Simulation summary

Calculations on Cu2Cl3 (space group R-3c) with revPBE yield a net magnetic moment μ of 0.0 μ_B/atom.
Calculations on CoSi (cobalt monosilicide) (space group Pmmn) with r2SCAN meta-GGA yield a calculated density of 6.598 g/cc, a mean NN distance of 2.332 Å, an a of 2.756 Å, a length of lattice vector b of 3.342 Å, a c-axis lattice parameter of 4.756 Å and a mean distance between the cobalt site and the 6 closest atoms of 2.347 Å. Experimentally, CoSi (FeSi type, P213) has a density of 6.506 g/cm³.
With DFT (PBEsol), we obtain for MnCo2 (space group P-3m1) (at 2.5 gigapascals) a volume of 10 Å^3/atom.
Calculations on Sr2GaNbO6 (space group P4/mmm) with SevenNet-l3i5 (machine-learned potential) yield a C44 of 79.33 GPa.
Calculations on vacancy-ordered double perovskite Cs2MoCl6 (space group Fm-3m) with AM05 yield a net magnetic moment μ of 0.2 μ_B/atom.
Calculations on TiTaSi2 (space group Pmmm) (constrained to the TiVSi2 lattice) with WC yield a D(E) averaged from about 0.2 eV below to about 0.2 eV above E_F of 0.509 states/eV per atom and an average Fermi velocity of 5.330 10⁵ m/s.
With BLYP, we obtain for Cd2ZnTe3 (space group I-4m2) (at 1 GPa) a volume of 35 Å^3/atom.
With r2SCAN meta-GGA, we obtain for cubic magnesium stannide (at 6 gigapascals) a computed band-gap energy of 0.3 eV. Measurements on Mg2Sn (antifluorite, Fm-3m) at ambient pressure find a band gap of 0.33 eV (0 K).
With SevenNet-l3i5 (machine-learned potential), we obtain for TiMoN2 (space group P-3m1) a lowest optical phonon frequency at Γ (imaginary shown as negative) of -146.3 cm⁻¹.
Calculations on chalcopyrite magnesium silicon nitride (-1% axial strain in the [001] direction) with revPBE yield a volume of 11 Å^3/atom.
With PBE+D3, we obtain for a two-dimensional structure of CdI2 (cadmium iodide) (+0.8% in-plane biaxial strain) an E_vac − E_CBM of 3.9 eV.
With MACE-MPA-0 (machine-learned potential), we obtain for TaTiWMo (space group Pmmn) (+3% axial strain in the [100] direction) a volume of 17 Å^3/atom.
Calculations on ordered AlP0.5As0.5 (space group F-43m) with revPBE yield an E − E(R3m ordering) of 0.000 meV atom⁻¹.
Calculations on D022-TiGa3 (-1% axial strain in the [110] direction) with PET-OMat-S (machine-learned potential) yield a strain energy of 0.969 meV atom⁻¹ and a uniaxial tensile stress (negative in compression) of -1.972 GPa.
Calculations on NaInS2 (space group R-3m) (biaxial ε_∥ = +2%, (0001) plane) with DFT (PBEsol) yield a lattice strain perpendicular to the (0001) planes of -1.397 %.
With MACE-MPA-0+D3(BJ) (machine-learned potential), we obtain for Cs2PbSnBr6 (space group Fm-3m) (-0.8% uniaxial strain along [001]) a strain energy of 0.369 meV atom⁻¹ and a uniaxial tensile stress (negative in compression) of -0.369 GPa.